Simulation summary

monolayer Bi2Se3 on Co(10-10) / r2SCAN+rVV10 with HSE06 band edges (remark: the sheet didn't stay whole; this method failed a lab check: a barrier's change between two contacts, against spectra) / Schottky barrier Φ_p 1.448 eV